C6H4P4N2F8 (P-1) was studied in r2SCAN+D4, where its E_latt equals 105.7 kJ mol⁻¹. Within r2SCAN+D4, C18S2F10 (P-1) is found to have an E_latt of 148.3 kJ mol⁻¹. Within r2SCAN+D4, C4H6O3N2 (P212121) is found to have an E_latt of 128.8 kJ mol⁻¹.